DFT results

[PET-MAD-S 1.6 (machine-learned potential)] ordered Ta0.5Nb0.5C [R-3m], neutral V_C defect, 28-atom supercell, referenced to the pure elements: ΔEf = 0.41 eV
[RPBE] CdSb4 [P21/c]: density of states within about 0.2 eV of the Fermi energy = 0.079 states/eV per atom